Computed values

Se-Sb-Ge glass (32 at.% Sb and 9 at.% Ge, balance Se) was studied in r2SCAN with HSE06's shift (remark: a learned potential made the glass; this method failed a lab check: Tauc gap, between like materials), where its calculated Tauc gap equals 1.40 eV.
Se-As-Sb glass (42 at.% As and 6 at.% Sb, balance Se) was studied in r2SCAN+rVV10 (remark: a learned potential made the glass), where its density equals 4.545 g/cm³, its Young's modulus equals 16.1 GPa, its mean coordination equals 2.49, its mean bond length equals 2.468 Å and its formation energy equals -0.0328 eV/atom.
Ge3Se7 glass was studied in r2SCAN with HSE06's shift (remark: a learned potential made the glass; this method failed a lab check: Tauc gap, between like materials), where its calculated Tauc gap equals 1.70 eV.
tin zirconium indium gallium oxide glass (Sn0.57Zr0.24In0.11Ga0.08O1.905) was studied in r2SCAN with HSE06's shift (remark: a learned potential made the glass), where its calculated Tauc gap equals 3.11 eV and its refractive index at 633 nm equals 2.094.
Se-Ge-Ga-In glass (30 at.% Ge, 16 at.% Ga and 15 at.% In, balance Se) was studied in r2SCAN+rVV10 (remark: a learned potential made the glass), where its density equals 5.264 g/cm³, its Young's modulus equals 46.4 GPa, its mean coordination equals 3.43, its mean bond length equals 2.566 Å and its formation energy equals -0.290 eV/atom.
amorphous Si78Mg22 oxynitride with 43% N was studied in r2SCAN (remark: a learned potential made the glass), where its static dielectric constant equals 7.77.
tantalum barium oxide glass (Ta0.67Ba0.33O2.005) was studied in r2SCAN with HSE06's shift (remark: a learned potential made the glass), where its calculated Tauc gap equals 4.98 eV and its refractive index at 633 nm equals 1.939.
glassy Co-P (11 at.% P, balance Co) was studied in r2SCAN (remark: a learned potential made the glass), where its density equals 8.479 g/cm³, its mean coordination equals 12.4, its mean bond length equals 2.497 Å and its formation energy equals 0.00139 eV/atom.
Within r2SCAN with HSE06's shift, LaYSrON glass (23.3 at.% La, 15.5 at.% Y, 4.3 at.% Sr, 45.5 at.% O and 11.4 at.% N) (remark: a learned potential made the glass) is found to have a calculated Tauc gap of 3.29 eV and a refractive index at 633 nm of 2.190.
Within r2SCAN with HSE06's shift, indium silicon magnesium oxide glass (In0.64Si0.3Mg0.06O1.62) (remark: a learned potential made the glass) is found to have a refractive index at 633 nm of 1.869.
SiAlZrON glass (25.9 at.% Si, 8.4 at.% Al, 5.6 at.% Zr, 29.5 at.% O and 30.7 at.% N) was studied in r2SCAN with HSE06's shift (remark: a learned potential made the glass), where its calculated Tauc gap equals 3.86 eV and its refractive index at 633 nm equals 1.930.
Within r2SCAN, titanium hafnium yttrium oxide glass (Ti0.44Hf0.32Y0.24O1.88) (remark: a learned potential made the glass) is found to have a static dielectric constant of 23.3.
aluminum silicon oxide glass (Al0.75Si0.25O1.625) was studied in r2SCAN (remark: a learned potential made the glass), where its static dielectric constant equals 7.87.
amorphous Sn65Si25In10 oxide was studied in r2SCAN+rVV10 (remark: a learned potential made the glass), where its density equals 5.572 g/cm³, its Young's modulus equals 108 GPa, its mean coordination of the cations equals 5.34, its mean bond length equals 1.991 Å and its formation energy equals -2.01 eV/atom.
amorphous Ge8S65Te27 was studied in r2SCAN with HSE06's shift (remark: a learned potential made the glass), where its refractive index at 1550 nm equals 2.789.
Within r2SCAN, amorphous Si56Ge36Ca8 oxide (remark: a learned potential made the glass) is found to have a static dielectric constant of 5.37.
amorphous Hf74Si18Mg8 oxide was studied in r2SCAN+rVV10 (remark: a learned potential made the glass), where its density equals 7.716 g/cm³, its Young's modulus equals 129 GPa, its mean coordination of the cations equals 5.76, its mean bond length equals 2.041 Å and its formation energy equals -3.52 eV/atom.
hafnium aluminum lanthanum oxide glass (Hf0.54Al0.28La0.18O1.77) was studied in r2SCAN+rVV10 (remark: a learned potential made the glass), where its density equals 7.286 g/cm³, its Young's modulus equals 130 GPa, its mean coordination of the cations equals 5.91, its mean bond length equals 2.121 Å and its formation energy equals -3.61 eV/atom.
Within r2SCAN+rVV10, AlHfSiYON glass (16.8 at.% Al, 9.2 at.% Hf, 8 at.% Si, 4.2 at.% Y, 53.1 at.% O and 8.6 at.% N) (remark: a learned potential made the glass) is found to have a density of 5.074 g/cm³, a Young's modulus of 141 GPa, a mean coordination of the cations of 5.04, a mean bond length of 1.962 Å and a formation energy of -3.06 eV/atom.
amorphous Si₂₂.₉Ca₁₀.₇Ti₃.₃O₆₃.₁ was studied in r2SCAN+rVV10 (remark: a learned potential made the glass), where its density equals 2.769 g/cm³, its Young's modulus equals 66.8 GPa, its mean coordination of the cations equals 4.73, its mean bond length equals 1.943 Å and its formation energy equals -3.13 eV/atom.
Within r2SCAN with HSE06's shift, ZTO glass (Zn:Sn = 63:37) (remark: a learned potential made the glass) is found to have a refractive index at 633 nm of 2.093.
B-C-N glass (25 at.% C and 18 at.% N, balance B, mass density 1.877 g cm⁻³) was studied in r2SCAN+rVV10 (remark: a learned potential made the glass), where its Young's modulus equals 159 GPa, its mean coordination equals 3.48, its mean bond length equals 1.574 Å, its formation energy equals -0.0722 eV/atom and its pressure equals -2.1 GPa.
amorphous Bi26Ge9Te65 oxide was studied in r2SCAN+rVV10 (remark: a learned potential made the glass), where its density equals 6.268 g/cm³, its Young's modulus equals 44.5 GPa, its mean coordination of the cations equals 4.53, its mean bond length equals 2.079 Å and its formation energy equals -1.23 eV/atom.
Te-Sb-Si-Ge glass (30 at.% Sb, 18 at.% Si and 10 at.% Ge, balance Te) was studied in r2SCAN with HSE06's shift (remark: a learned potential made the glass; this method failed a lab check: Tauc gap, between like materials), where its calculated Tauc gap equals 0.598 eV.
hafnium yttrium oxide glass (Hf0.87Y0.13O1.935) was studied in r2SCAN with HSE06's shift (remark: a learned potential made the glass), where its calculated Tauc gap equals 5.48 eV and its refractive index at 633 nm equals 2.095.
Within r2SCAN, amorphous Sn78In22 oxide (remark: a learned potential made the glass) is found to have a static dielectric constant of 15.2.
Within r2SCAN, Hf-Zr-Si-O glass (cation ratio Hf:Zr:Si = 41:35:24) (remark: a learned potential made the glass) is found to have a static dielectric constant of 15.5.
Ge-S-Te glass (30 at.% S and 23 at.% Te, balance Ge) was studied in r2SCAN with HSE06's shift (remark: a learned potential made the glass; this method failed a lab check: Tauc gap, between like materials), where its calculated Tauc gap equals 0.605 eV.
Within r2SCAN+rVV10, IGZO glass (In:Ga:Zn = 40:36:24) (remark: a learned potential made the glass) is found to have a density of 6.025 g/cm³, a Young's modulus of 106 GPa, a mean coordination of the cations of 4.92, a mean bond length of 2.035 Å and a formation energy of -1.81 eV/atom.
Within r2SCAN, amorphous Hf38Zr29La21Al12 oxide (remark: a learned potential made the glass) is found to have a static dielectric constant of 20.9.
Ge-Ti-Si-O glass (cation ratio Ge:Ti:Si = 44:37:19) was studied in r2SCAN with HSE06's shift (remark: a learned potential made the glass), where its calculated Tauc gap equals 4.80 eV and its refractive index at 633 nm equals 1.781.
Within r2SCAN+rVV10, amorphous Si50B26Sr14Zr10 oxide (remark: a learned potential made the glass) is found to have a Young's modulus of 54.9 GPa, a mean bond length of 1.862 Å and a formation energy of -2.98 eV/atom.